Calculated properties

## a 3-atom Mo cluster on bare IrO2(110)
r2SCAN+rVV10 results
remark: the thin slab distorts; this method missed its lab check; reactions weren't searched for, so a lower one may exist
energy of the surface-bond-breaking configuration relative to the lowest-energy intact configuration: -1.74 eV